Calculated properties

Formula  Space group  System  Theory  Electronic density of states near the Fermi level (within about 0.2 eV) [states/eV per atom]
Sc6PtCu5  Cmmm, No. 65  (010) surface plane, 20.5 Å film  rMS-RPBEl  0.727
Sr3Ca4  -  (101) film, about 9 Å thick ({710} on the underlying cubic axes)  DFT (r2SCAN)  1.155